Simulation summary

Q: What does r2SCAN meta-GGA give for GaSb (Fm-3m)?
A: The density of electronic states g(E) within roughly 0.2 eV on either side of the Fermi level is 0.548 states/eV per atom, the Fermi-surface average of vF is 11.62 10⁵ m/s and the relative energy vs. the sphalerite-type polymorph is 294.4 meV/atom.

Q: What does GGA-PBEsol give for Nb8AlGaGe2 (P422)?
A: The E_f is -0.3 eV/atom.

Q: What does MS-PBEl give for SnZr3STe7 (P3m1) (-2.4% biaxial strain in the (0001) plane)?
A: The density of electronic states g(E) within roughly 0.4 eV on either side of the Fermi level is 0.338 states/eV per atom.

Q: What does MACE-MPA-0+D3(BJ) (machine-learned potential) give for Ba2SrO3 (Immm)?
A: The frequency of the lowest Γ-point optical mode (negative values denote imaginary frequencies) is 71.69 cm⁻¹.

Q: What does mBJ give for As2S2Se (R-3m) (remark: doubtful)?
A: The average electron effective mass is 0.22 m₀.

Task: estimate the CHGNet 0.3.0 (machine-learned potential) result for WMnBaO6 (P312) (uniaxial strain ε = -2% along [11-20]).
Answer: frequency of the lowest Γ-point optical mode (negative values denote imaginary frequencies) 69.04 cm⁻¹

Q: What does r2SCAN+rVV10 give for Cu3SrBaO5 (Amm2) (under biaxial strain of -3% in the (001) plane)?
A: The density of electronic states g(E) within roughly 0.2 eV on either side of the Fermi level is 0.238 states/eV per atom, the E(ε) − E(0) is 12.48 meV/atom and the average in-plane stress (tensile positive) is -1.383 GPa.

Q: What does GGA-PBEsol give for Hg5SSeTe3 (R3m) (uniaxial strain ε = +2% along [0001])?
A: The E(ε) − E(0) is 2.227 meV/atom and the uniaxial stress (+ tensile, − compressive) is 1.150 GPa.

Task: estimate the GGA-PBEsol result for ZnVO3 (Cmcm).
Answer: E_f -2.0 eV/atom

Q: What does HSE06 hybrid DFT give for ZrTiNi2Ge4 (P4mm) (at 10 GPa)?
A: The calculated electronic band gap is 0.0 eV.

Task: estimate the HSE06 hybrid DFT result for CrCu3Te2Se2 (Cmm2).
Answer: calculated electronic band gap 0.0 eV

Task: estimate the r2SCAN meta-GGA result for Hg4S2SeTe (R3m).
Answer: E_f -0.2 eV/atom